Computed values

| crystal | space group | case | theory | remark | result |
|---|---|---|---|---|---|
| sodium copper oxide (NaCuO2) | C2/m | - | hybrid DFT (HSE06) | - | calculated minimum direct energy gap 2.86 eV |
| FGe4In4O13 | Imm2 | - | r2SCAN+rVV10 | - | net spin moment 0.0 μB per atom |
| Li3Hg intermetallic | Pm-3m | - | DFT (r2SCAN) | - | optical transmission window width above the lowest-energy plasmon 0.11 eV; bandwidth of hyperbolic dispersion 0.00 eV; chroma 0.0; L* 96; colour coordinate a* 0.00; b* 0.0 |
| copper tantalum niobium oxide (Cu2TaNb3O11) | C2/c | - | r2SCAN+U | - | cell volume per atom 12 Å³ per atom |
| strontium beryllium zirconium oxide (SrBe4ZrO7) | P6_3mc | temperature: 300 | DFT (r2SCAN) | - | r2SCAN BTE lattice thermal conductivity along c at 300 K 7.27 W/(m·K); ratio of lattice thermal conductivity to coefficient of linear thermal expansion at 300 K (r2SCAN) 1.19 MW/m |
| nickel phosphide (NiP) | P6_3/mmc | - | DFT (r2SCAN) | - | rms Fermi velocity 7.79 10⁵ m/s; a-axis plasma frequency 6.32 eV; unscreened plasma frequency along b 6.32 eV; ω_p,c 7.18 eV |
| NiIr2 intermetallic | Pnma | - | hybrid DFT (HSE06) | the magnetic order is undecided | net spin moment 0.6 μB per atom |
| RaAu intermetallic | Pnma | - | DFT (r2SCAN) | - | bulk modulus B 31 GPa |
| BiIn4Lu3Se2Te6 | R-3m | - | r2SCAN with the gap of HSE06, with independent particles | - | k (film, λ = 365 nm) 2.17; thin-film refractive index (n) at λ = 365 nm 3.63 |
| As4PdS2Se6Tl2 | P-1 | - | r2SCAN+rVV10, harmonic | - | lowest Γ-point optical phonon frequency (r2SCAN, negative if imaginary) 27 1/cm; r2SCAN maximum zone-center phonon frequency without the nonanalytic correction 347 1/cm; DFT (r2SCAN) frequency of the lowest-lying period-doubling lattice mode (imaginary taken as negative) 8 1/cm; wavenumber of the largest imaginary mode at the r²SCAN level (written as negative, 0 if absent) 0 1/cm; highest frequency in the r²SCAN phonon dispersion 356 1/cm; mean vibrational frequency from the r²SCAN functional 141 1/cm |
| Sb2SiZn | I-42d | - | r2SCANh | - | calculated energy band gap 1.2 eV |
| cesium germanide (Cs3Ge) | C2 | - | DFT (r2SCAN) | - | maximum local magnetic moment 0.09 Bohr magnetons; saturation magnetisation μ_0M_s 0.00 T; absolute DOS spin polarization at E_F 0.00 % |
| CoSSb | P2_13 | - | r2SCAN+rVV10 with the gap of HSE06, with independent particles | - | k (film, λ = 248 nm) 2.69; thin-film refractive index (n) at λ = 248 nm 2.52 |
| O5SbV | C2/c | - | r2SCAN+rVV10 | - | ΔH_f -2.0 eV atom⁻¹ |
| Rb2Ge4O9 | P63/m | - | r2SCAN0 | without LO-TO splitting | maximum zone-center phonon frequency (no LO-TO splitting) 1002 1/cm |
| gallium aluminum fluoride (GaAlF6) | Imma | - | DFT (r2SCAN) | - | ΔH_f -3.4 eV atom⁻¹ |
| Sr2LaO3 | I4/mmm | - | DFT (r2SCAN) | - | ΔH_f -3.0 eV atom⁻¹ |
| Ba2YAg5S6 | C2/m | (31-1) surface | DFT (r2SCAN) | - | ionization potential (IP) 4.7 eV |
| orthorhombic LiO5PTi | - | - | HSE06, on the structure from r2SCAN, of the electrons alone, at long wavelengths | - | refractive index from the HSE06 hybrid functional 1.833; HSE06 birefringence 0.151 |
| Pb4Bi3 intermetallic | P6_3/m | (12-30) surface plane | r2SCAN+rVV10 | - | surface formation energy 0.4 J m⁻² |
| CdPbP8 | P4/nmm | - | DFT (r2SCAN) | - | ΔH_f -0.1 eV atom⁻¹ |
| HfWRe2N6 | C2221 | (011) surface | DFT (r2SCAN) | - | surface formation energy 2.4 J m⁻² |
| Gd2O7Si2 | Fd-3m | temperature: 300 | Boltzmann equation in r2SCAN | - | mean relative phonon linewidth at 300 K (BTE, r2SCAN) 2.00 %; ratio of coherence conductivity κ_c to total lattice thermal conductivity κ_L at 300 K (BTE with the r2SCAN functional) 10.95 % |
| chromium titanium oxide (Cr2Ti2O7) | P-1 | - | HSE06, on the structure from r2SCAN+U | - | optical dielectric constant 5.50 |